First-principles data

clean Ir(111) surface, surface Ir atom (bonded to 9 Ir, and to Cl of the adsorbate; level with the adsorbate-free surface's top heavy atom; one of 4 alike) beside reacted BCl3 (split into BCl2 (on Ir) and Cl (on Ir)), at a coverage of 0.98/nm² | r2SCAN+rVV10 (remark: other products may be lower) | shortest bond length Ir-Ir: 2.63 Å | longest bond length Ir-Ir: 2.80 Å | bond length Ir-Cl (to the adsorbate): 2.50 Å